Calculated properties

| Compound | Space group | Case | Method | Remark | Result |
|---|---|---|---|---|---|
| Zn2SnO4 | P4122 | interstitial Ag | r2SCAN with HSE06 band edges | a lower state may be missing; less sure for a partly filled d or f shell; the host's gap may be too narrow | (2+/+) charge transition level above the VBM 1.14 eV; (2+/+) charge transition level below the CBM 2.13 eV |
| cubic Y2O3 | Ia-3 | Zr on Y's site, on the Y site with 6 O neighbours at a mean 2.28 Å, net spin 1 μB at charge 0 and 0 μB at charge -1, in a metastable form at charge 0 | DD-r2SCAN | the host also self-traps holes; such values missed their lab check | PL band width W(0 K) for hole capture by the -1 state 0.50 eV |
| Mo(211) + 4.1 N/nm² (adsorbed on the bare surface) | - | 0.97 nm² surface cell | rev-vdW-DF2//r2SCAN+rVV10 | a rebuilt layer, which a real surface needn't reach; r2SCAN+rVV10 missed its lab check on level shifts; r2SCAN+rVV10's magnetism here may be an artefact | electronic work function 4.59 eV; ΔWF vs. unmodified surface 0.24 eV |
| the gas-phase addition Mo((CH3)3CN)2Cl2 + NH3 → Mo((CH3)3CNH)((CH3)3CN)(NH2)Cl2 | - | - | r2SCAN-D4//ωB97X-D3(BJ) | not checked against measurements | H(products) − H(reactants) at 298 K -27.6 kJ mol⁻¹ |
| amorphous indium gallium zinc oxide with an atomic ratio of In:Ga:Zn = 10:1:1 | - | O atom (bonded to 3 In; 2.93 Å from the defect) at an O vacancy with one H 2.1 Å away (charge -1; as H on metal; the missing O was bonded to 3 In and 1 Zn; the metals nearest to the vacant site are In at 1.6 Å, In at 1.8 Å, Zn at 2.4 Å, In at 2.8 Å and In at 3.5 Å) | r²SCAN | not checked against measurements; a learned potential made the glass; it may ionize in a larger cell; metals trap two of the electrons, and in HSE06 such forms are almost never as stable as charge +1; without the cell's charged background, about 0.2 eV higher per unit of positive charge; with the core hole its sign may differ | initial-state contribution to the O 1s binding energy shift from the average over O atoms in the defect-free film -0.28 eV; initial-state oxygen 1s core-electron binding energy minus that of the same atom without the defect -0.20 eV |
| amorphous ternary oxide containing gallium and zinc in a mole ratio of 1 to 2 | - | Zn atom (bonded to 4 O at 1.92 to 2.10 Å), defect-free quenched configuration #7 | r²SCAN | such values missed their lab check; a learned potential made the glass; the sign means little, as η is near 1 | ⁶⁷Zn quadrupolar coupling constant C_Q 18.5 MHz; η (EFG) 0.94 |
| bare Pt(111) surface | - | ordered monolayer of the phosphonic acid C11H23O3P (R-PO(OH)2 → RPO3H* + ½ H2, R = undec-10-enyl), 2-molecule cell, 4.28 molecules/nm² | rev-vdW-DF2 | this kind of calculation missed its lab check | SAM thickness (uncoated surface's top atom to molecules' top atom, H atoms excluded) 13.5 Å |
| cleavage of the Si–O bond of a Si(OH)₂-O unit in the ring cluster Si(OH)₂O(SiH₂O)₄ (modelling SiO₂) by H₂F₃⁻ in aqueous solution | - | 3 additional explicit water molecules, 1 M etchant, associative mechanism | ωB97M-V/SMD//B3LYP-D4 | this method missed its lab check | relative electronic energy of the pre-reactive complex (separated reactants set to zero) -62.3 kJ mol⁻¹; TS1 electronic energy relative to infinitely separated reactants (Si-F bond forming, H transferring) -39.1 kJ mol⁻¹; ΔE_elec of the intermediate (adduct) vs. separated reactants -56.5 kJ mol⁻¹; electronic energy of TS2 (Si–O bond cleavage and 2 H transfers) relative to separated reactants -36.2 kJ mol⁻¹; electronic energy of the post-reaction complex with respect to the separated reactants -71.8 kJ mol⁻¹ |
| α-cristobalite SiO₂(101) with a single-silanol surface concentration of 4.9 × 10¹⁴ cm⁻² | - | reaction O-GaEt2* + OH → O-GaEt(CH2CH2)* + H2O (hydrogen abstraction by a radical; following O-H* + GaEt3 → O-GaEt2* + C2H6; the grafted Ga is bonded to one O and one OH of the surface), 1.63 nm² supercell | r2SCAN+rVV10 | not checked against measurements | net energy change from isolated reactants to isolated products -1.00 eV; ΔE (separated reactants → adsorbed products, before desorption) -1.58 eV; energy required to desorb the gaseous product 0.58 eV |
| HZO | P-1, No. 2 | Co(Hf) defect, ordered phase of the alloy | r²SCAN | - | local magnetic moment on the Co atom in charge state -2, within its PAW sphere 2.69 Bohr magnetons; local magnetic moment on the Co atom in charge state -3, within its PAW sphere 2.03 Bohr magnetons |
| alpha-alumina | R-3c, No. 167 | As(Al) defect, total magnetic moment 0 μB for q = -2 and 1 μB for q = -3 | r²SCAN | one charge is never the lowest (negative U); such energies were too low in their lab check | vertical defect-to-conduction-band transition energy, initial charge -3 2.27 eV; E_em for hole capture at q = -3 (vertical, if radiative) 4.88 eV |
| the gas-phase protolysis Nb(N(CH3)2)5 + N2H4 → Nb(N(CH3)2)4(NH2NH) + HN(CH3)2 | - | - | PBE0-D3(BJ)//ωB97X-D3(BJ) | the same calculation in ωB97M-V missed its lab check on activation energies | H(TS) − H(separated reactants) at 298 K on the singlet (S = 0) surface 29.7 kJ mol⁻¹ |
| MoN | Pnma | F trapped at a vacancy of Mo, F next to 2 Mo and 3 N, host N displaced off the lattice sites, including the vacancy's formation, F taken from F2 gas, removed Mo referred to the pure element | RPBE on rescaled r2SCAN geometries | not checked against measurements; the defect's cell may have distorted, which slightly raises its energy | heat of solution without zero-point correction 0.66 eV; heat of solution with the ZPE correction calculated in r2SCAN 0.70 eV |
| hexagonal tungsten carbide | P-6m2, No. 187 | vacancy-assisted scandium migration, on the W sublattice, in a pair with one W vacancy | RPBE on r2SCAN geometries | not checked against measurements; activation energies built on it missed their lab check | in-plane migration barrier, (001) plane 3.74 eV; E_m (3D), upper bound 3.84 eV; energy of the highest solute–vacancy exchange transition state above the lowest-energy solute–vacancy pair 1.40 eV |
| c-silicon | - | Al(Si)–Ga(Si) pair, total magnetic moment 0 μB for q = 0 and 1 μB for q = -1 | HISS | - | mass-weighted lattice relaxation ΔQ between the 0 and -1 charge states 2.36 amu^½ Å; largest single-atom relaxation between charge states 0 and -1 0.26 Å |
| yttrium and vanadium co-doped o-HfO₂ (Pbcn), dopant contents 3.12% Y and 3.12% V of cation sites | - | zero external stress, random alloy modelled by one Hf₃₀YVO₆₄ SQS | r2SCAN+rVV10 | - | effective coordination number of O 2.8; average length of bonds to O 2.067 Å |
| monoclinic HfO2 | P21/c | La on Hf's site next to interstitial Cu, net spin 1 μB at charge -1 and 0 μB at charge -2 | HSE06 | one charge is never the lowest (negative U); the host also self-traps holes; such energies were too low in their lab check | E_em for hole capture at q = -2 (vertical, if radiative) 3.82 eV |
| gas-phase reaction MoO(OH)₂Cl₂ + H₂O → MoO(OH)₃Cl + HCl | - | - | ωB97M-V//ωB97X-D3(BJ) | this method missed its lab check on transition metals' reaction enthalpies | H(products) − H(reactants) at 298 K 13.8 kJ mol⁻¹; Gibbs free energy of reaction at 100 °C and 1 bar 13.9 kJ mol⁻¹; Gibbs free energy of reaction at 200 °C and 1 bar 13.8 kJ mol⁻¹; Gibbs free energy of reaction at 300 °C and 1 bar 13.7 kJ mol⁻¹; Gibbs free energy of reaction at 400 °C and 1 bar 13.4 kJ mol⁻¹ |
| bare m-ZrO₂(-111) | - | band of the Hf-Cl stretch of Cl bonded to Hf (one mode per cell) at the reacting site before the step HfCl3* → HfCl2* + Cl* (earlier: HfCl4 dissociates at its bond to Cl), cell area 1.3 nm² | PBEsol | such values missed their lab check in r2SCAN+rVV10 | vibrational frequency in the harmonic approximation 388 cm-1 |
| clean Ru(0001) surface | - | band of the wag of H bonded to B and Ru (the lower in wavenumber of 2 such; one mode per cell) at the reacting site after the step BH3 → BH2* + H*, cell area 1.0 nm² | rev-vdW-DF2 | such values missed their lab check in r2SCAN+rVV10; the product may have lower forms | vibrational frequency in the harmonic approximation 505 cm-1 |
| amorphous ternary oxide containing gallium and zinc in a mole ratio of 1 to 5 | - | O atom (bonded to 4 Zn; 2.84 Å from the defect) at interstitial H (charge +1; as a hydroxyl; nearest metals Zn at 2.4 Å, Zn at 2.5 Å, Zn at 2.5 Å, Zn at 2.6 Å and Zn at 2.6 Å) | r²SCAN | not checked against measurements; a learned potential made the glass; without the cell's charged background, about 0.2 eV higher per unit of positive charge; with the core hole its sign may differ | initial-state contribution to the O 1s binding energy shift from the average over O atoms in the defect-free film -0.07 eV; initial-state oxygen 1s core-electron binding energy minus that of the same atom without the defect -0.02 eV |
| Fe/1T-ZrS₂ monolayer (single adatom) | - | - | transition-state theory on HSE06//r2SCAN+rVV10 with r2SCAN+rVV10's prefactor | the same calculation in r2SCAN+rVV10 missed its lab check on barriers; the program warned about an electronic state; may depend on the cell and k-mesh; assumes that the spin changes freely along the path | single-path hopping rate in the most favourable direction at 25 °C 0.042 s⁻¹; single-path hopping rate in the most favourable direction at 100 °C 29 s⁻¹; single-path hopping rate in the most favourable direction at 250 °C 51000 s⁻¹; single-path hopping rate in the most favourable direction at 400 °C 3.2e+06 s⁻¹ |
| the aqueous cleavage of the Si-Ge bond of Si(GeH3)2(OH)-GeH3 (a cluster model of SiGe) by acid hydrolysis with H3O⁺ | - | 3 further explicit waters, etchant at 1 mol/L, direct path with no adduct | ωB97M-V/C-PCM//B3LYP-D4 | this method missed its lab check; probably too high, as the hydronium must stay beside the bond; ωB97M-V's barriers for Ge and SiGe are far above those from measured etch rates | ΔG‡(25 °C, largest rise from reactants or any earlier minimum) 165.8 kJ mol⁻¹; decadic logarithm of the Eyring–Polanyi rate per bond in s⁻¹ at 25 °C with etchant at 1 mol dm⁻³ -16.3 |
| tetragonal P4mm PbZr₀.₅Ti₀.₅O₃(001) ferroelectric capacitor with Ir(001) electrodes under short-circuit boundary conditions | - | 17 metal-cation planes, (Zr,Ti)O₂-ended, ordered alloy, fcc Ir coherently strained to the film, abrupt and single-domain | RPBE on r2SCAN+rVV10 geometries | not checked against measurements; carriers spilled into the film in r2SCAN+rVV10, so barriers and fields reflect a pinned band edge, not the interface | E_⊥ in the film (normal to the film plane, negative if opposing P) -3.3 MV/cm |
| near-interfacial O_i defect in an a-HfO₂/a-InGaZn₄O₇ stack | - | a-HfO₂, 0.1 Å from interface 2, 1 O (q = +2) or 2 Hf + 1 In (q = -2) neighbors, E_F at a-InGaZn₄O₇ VBM, chemical potential from the O₂ molecule | r²SCAN | one site in one model; the defect moves or rebonds away from this site; not converged with the cell's size; not checked against measurements | ΔH_f (q = -2) 2.12 eV |
| amorphous ternary oxide containing indium and zinc in a mole ratio of 1 to 3 | - | Zn atom (bonded to 5 O; 3.96 Å from the defect) at interstitial H (charge +1; as a hydroxyl; nearest metals Zn at 2.4 Å, Zn at 2.4 Å, Zn at 2.5 Å, Zn at 2.5 Å and In at 3.0 Å) | LAK on r2SCAN geometries | such values missed their lab check; a learned potential made the glass; includes a lasting rearrangement of the glass | ⁶⁷Zn quadrupolar coupling constant C_Q 28.5 MHz |
| gas-phase dissociative ionization e⁻ + ZnMe(NMe2) → ZnMe + NMe2⁺ (rearranged) + 2 e⁻ | - | - | CCSD(T)//ωB97X-D3(BJ) | not checked against measurements | thermochemical threshold E_th(0 K) 8.93 eV |
| initially bare W(110), then modified (added Cl: 7.1 per nm²) | - | recoil ejection of W from the surface, kick along the outward normal to the W atom, which has 10 W-W and 2 W-Cl bonds to the surface and lies 1.93 Å below the highest atom, 0.85 nm² cell at 0 K, one trajectory after a recoil of 13.18 eV | r2SCAN molecular dynamics | - | ΔE_pot(t = 15.07 fs) 1.32 eV; ΔE_pot(t = 31.36 fs) 3.64 eV; ΔE_pot(t = 47.26 fs) 4.48 eV; ΔE_pot(t = 69.23 fs) 6.77 eV; ΔE_pot(t = 95 fs) 9.21 eV; ΔE_pot(t = 121.79 fs) 10.25 eV |
| NiCp(NO) adsorbed on Ni-terminated δ-Ni2Si(100) (axes b < a < c) precovered with 15.3 Si per nm² | - | surface cell area 1.05 nm² | rev-vdW-DF2 | - | N–O bond distance in the adsorbate 1.47 Å |
| C | Fd-3m | Y on C's site, charge 0, spin 1/2, about Cs symmetry | DD-PBE0 on HSE06 geometries | - | sum of C atomic spin populations 0.88 electrons; sum of Y atomic spin populations 0.12 electrons |
| transition state of the gas-phase ligand exchange Ti(N(CH3)2)3Cp + AlCl3 → Ti(N(CH3)2)2CpCl + Al(N(CH3)2)Cl2 | - | reaction path with 2S+1 = 1 | ωB97X-D3(BJ) | - | forming Al–N bond length 1.82 Å; BO_Mayer(Al–N) of the forming bond 0.94 |
| zinc-blende indium arsenide | - | Bi(As) defect, with 1 × 10²⁰ cm⁻³ of charge-neutral defects | PBEsol (partly with r2SCAN force constants) + T-matrix and Boltzmann transport | the same calculation in r2SCAN missed its lab check; the host's gap nearly or wholly closes in this functional | decrease in the lattice contribution to the thermal conductivity at 300 K 42 %; thermal resistivity increment ΔW (300 K) 35 m K/kW |